Calculated properties

## wurtzite GaN (P63mc), F on N's site next to Zn on Ga's site, charge 0, spin 1/2, about C1 symmetry
r²SCAN on HSE06 geometries results
remark: this charge is never the stable one
total spin population on the F atoms: 0.12 electrons
total spin population on the Ga atoms: 0.49 electrons
total spin population on the N atoms: 0.37 electrons
total spin population on the Zn atoms: 0.02 electrons